tetragonal HfTi4N4 (#87), neutral antisite Ti on the Hf sublattice (TiHf), 36 atoms per supercell by DFT-r2SCAN → DOS within ~0.4 eV of EF 0.464 states/eV per atom
Ca4Cu (P-421c) by SCAN+rVV10 → DOS within ~0.4 eV of EF 0.902 states/eV per atom
Hf2Zr2WC5 (R3m), Nb substituting for Hf (site 2 of 2), 1 in 6 by DFT-PBEsol (remark: doubtful: the cells may differ in a second way, such as a distortion that only some of them made, so their differences needn't come from the stated change) → DOS within ~0.4 eV of EF 0.217 states/eV per atom
orthorhombic HfZr3C2N2 (#25), substitutional Mo on the Zr site (MoZr) (site 3 of 3), 1 out of 12 by DFT-PBEsol → DOS within ~0.4 eV of EF 0.269 states/eV per atom
Zr4MoIr3 (I4/mmm) by DFT-PBEsol → DOS within ~0.4 eV of EF 0.493 states/eV per atom
rutile VO2 (P42/mnm), Y substituting for V, 1 in 8 by DFT-PBEsol → DOS within ~0.4 eV of EF 0.461 states/eV per atom, degree of spin polarisation around EF 70.23 %, net spin magnetisation per cell 6 μ_B, highest spin moment of any atom 0.829 μ_B
TaNbW2C3 (R3m) by DFT-HSE06 → DOS within ~0.4 eV of EF 0.372 states/eV per atom
tetragonal NbMo4Pt2Cu (#115), substitutional Ag on the Cu site (AgCu), 1 out of 4 by DFT-r2SCAN → DOS within ~0.4 eV of EF 0.731 states/eV per atom
tetragonal Ca2Pt4Al3Si (#115), substitutional Sn on the Al site (SnAl) (5-fold site), 1 out of 12 by DFT-PBEsol → DOS within ~0.4 eV of EF 0.465 states/eV per atom
orthorhombic LaPdSn (#62), substitutional Ba on the La site (BaLa), 1 out of 8 by DFT-HSE06 → DOS within ~0.4 eV of EF 0.558 states/eV per atom
Ba2Mg4InGa3 (P-4m2), Zn substituting for Mg (site 2 of 3), 1 in 16 by DFT (LDA) → DOS within ~0.4 eV of EF 0.619 states/eV per atom
trigonal Sc6Sn2Ge (#157) by DFT-PBEsol → DOS within ~0.4 eV of EF 1.324 states/eV per atom
rhombohedral MoAl5 (#167), substitutional Ag on the Mo site (AgMo), 25% Ag substitution by DFT-r2SCAN → DOS within ~0.4 eV of EF 0.359 states/eV per atom
tetragonal Ba2SrMgO (#123) by BLYP → DOS within ~0.4 eV of EF 0.751 states/eV per atom
rhombohedral Mg2La3Al7 (#166), neutral La vacancy (VLa) (20-fold site), 48 atoms per supercell by DFT (LDA) → DOS within ~0.4 eV of EF 0.381 states/eV per atom
orthorhombic Sc4AsSb3 (#65), substitutional Se on the As site (SeAs), 1 out of 4 by DFT-PBEsol → DOS within ~0.4 eV of EF 0.233 states/eV per atom
tetragonal TiNb2Ga4 (#139), substitutional Hf on the Ti site (HfTi), 1 out of 4 by DFT-r2SCAN → DOS within ~0.4 eV of EF 0.360 states/eV per atom
La4HfZrRu2As4O4 (I-42m) by TM → DOS within ~0.4 eV of EF 0.276 states/eV per atom, mixing enthalpy with respect to P-4m2 La2ZrRuAs2O2 and P-4m2 La2HfRuAs2O2 -0.105 meV/atom
Hf6RuIn2 (P-62m), Ag substituting for In, 1 in 6 by DFT-r2SCAN → DOS within ~0.4 eV of EF 0.988 states/eV per atom
tetragonal Y2MnPt3Al4 (#115), neutral Al vacancy (VAl) (site 2 of 3), 30 atoms per supercell by HSE12s → DOS within ~0.4 eV of EF 0.476 states/eV per atom, degree of spin polarisation around EF -2.93 %, net spin magnetisation per cell 11.8 μ_B, highest spin moment of any atom 4.377 μ_B
NbMo2SSe5, neutral antisite S on the Se sublattice (SSe) (site 2 of 5) in a sheet, 27 atoms per supercell by DFT-PBEsol → DOS within ~0.4 eV of EF 0.399 states/eV per atom
hexagonal BaPtZn (#194), substitutional Cd on the Zn site (CdZn), 1 out of 12 by DFT-HSE06 → DOS within ~0.4 eV of EF 0.356 states/eV per atom
PdIn (Pm-3m), Fe substituting for Pd, 1 in 16 by DFT (LDA) → DOS within ~0.4 eV of EF 0.387 states/eV per atom, degree of spin polarisation around EF -10.10 %, highest spin moment of any atom 2.258 μ_B
hexagonal Zr5Sn3S (#193), neutral Sn vacancy (VSn), 36 atoms per supercell by OFR2 → DOS within ~0.4 eV of EF 0.593 states/eV per atom